DFT results

GeSb₄STe₆ (P3̄m1) was studied in r²SCAN+rVV10, where its cell volume per atom equals 30.6 Å^3/atom. Within AM05, LiBa₂AgP₂ (P6̄m2) is found to have a cell volume per atom of 25.0 Å^3/atom. POCl₃ (Pmn2₁) was studied in r²SCAN+D3(BJ), where its cell volume per atom equals 27.5 Å^3/atom. Within HSE06, ilmenite cadmium metastannate (+2.4% uniaxial deformation along [11̄00]) is found to have a cell volume per atom of 13.1 Å^3/atom.